[r2SCAN meta-GGA] Co₄CuTi₃ (R3̄m): magnetization M = 0.00 Bohr magnetons per atom
[r2SCAN meta-GGA] AlCaNY₂ (P4/mmm): occupation n_4d per Y atom = 1.8, mean energy of the filled yttrium 4d states measured from the Fermi level = -1.94 eV, occupation n_3p per Al atom = 2.9, mean energy of the filled aluminum 3p states measured from the Fermi level = -1.03 eV, occupation n_2p per N atom = 4.4, mean energy of the filled nitrogen 2p states measured from the Fermi level = -3.14 eV
[r2SCAN+rVV10 shifted to the HSE06 gap] Cs₂I₄KRb (P2/m): long-wavelength refractive index = 1.71, high-frequency dielectric constant = 2.91, optical constant n at 589 nm = 1.74, long-wavelength Δn = 0.004, birefringence Δn at 589 nm = 0.004, Abbe number Vd = 27
[r2SCAN + spin-orbit coupling] BiInO₃ (bismuth indate) (Pcca): spin-orbit-induced spin splitting in the valence band = 0.00 meV, linear spin-splitting coefficient for holes = 0.00 eV Å, spin splitting of the conduction band = 0.00 meV, spin-splitting parameter α of the conduction band = 0.00 eV Å
[r2SCAN+U shifted to the HSE06 gap] Bi₂NiMnO₆ (bismuth nickel manganese oxide) (C2/c): calculated optical absorption onset relative to Eg = 0.43 eV, direct absorption onset at α = 10 μm⁻¹ = 3.11 eV, direct absorption coefficient at 589 nm = 0.00 per μm, photovoltaic efficiency limit of a 0.5 μm film from direct optical transitions = 9.4 %
[r2SCAN meta-GGA] Mg5Ni4Ag (P4/mmm): volume scaling exponent of the magnetic moment = 4.47, inverse volume compressibility = 88.1 GPa
[r2SCAN+rVV10] C₃₂H₂₀N₄ (P1̄): mean C Bader volume = 10.9 Å³, mean H Bader volume = 6.4 Å³, mean N Bader volume = 16.4 Å³
[r2SCAN meta-GGA] Ca₁₆N₃₄Si₁₇ (F4̄3m): occupation n_3p per Si atom = 1.1, mean energy of the filled silicon 3p states measured from the Fermi level = -4.87 eV, occupation n_2p per N atom = 4.6, mean energy of the filled nitrogen 2p states measured from the Fermi level = -2.88 eV
[r2SCAN meta-GGA] Cu₄NaS₄ (P3̄m1): interband contribution to ε2 at 3 eV = 4.9, interband contribution to ε2 at 5 eV = 7.4
[r2SCAN meta-GGA] Sc3Ni4P4 (Immm): lightness in the CIE L*a*b* color space = 75, CIE a* = 1, color parameter b* = 4, colour coordinate C* (CIELAB) = 4
[r2SCAN+rVV10] NpS₆Tl₂U (P2₁/c): magnetization M = 0.30 Bohr magnetons per atom
[r2SCAN+rVV10] CsTlPb2Br6 (R3): formation energy from the elements = -1.22 eV/atom
[r2SCAN meta-GGA] ordered CaIn₀.₈Al₀.₂ (P4/mmm): Ca 3d contribution to N(EF) in states per eV per Ca atom = 0.32, In 5s contribution to N(EF) in states per eV per In atom = 0.044, In 5p contribution to N(EF) in states per eV per In atom = 0.47, Al 3p contribution to N(EF) in states per eV per Al atom = 0.47
[r2SCAN meta-GGA] Sr2ZrPd3As4 (P-4m2): small-sphere absorption in water over the 400–700 nm range = 16 μm²/μm³, small-sphere absorption in water over the 700–1350 nm range = 9.5 μm²/μm³
[r2SCAN+rVV10] Ag2AuGeSe4 (I-4): occupation n_4d per Ag atom = 9.8, mean energy of the filled silver 4d states measured from the Fermi level = -3.72 eV, occupation n_5d per Au atom = 9.6, mean energy of the filled gold 5d states measured from the Fermi level = -3.58 eV, occupation n_4s per Ge atom = 1.3, mean energy of the filled germanium 4s states measured from the Fermi level = -9.84 eV
[r2SCAN meta-GGA] BaCuAs2 (Cmcm): dNN(Cu–As) = 2.51 Å, dNN(Ba–As) = 3.36 Å